Simulation summary

compound; symmetry; system; method; mean binding energy of H in the voids [eV]; swelling on filling with H [%]
Ti3VO6; R-3; element: H; DFT (r2SCAN); -0.56; 17.5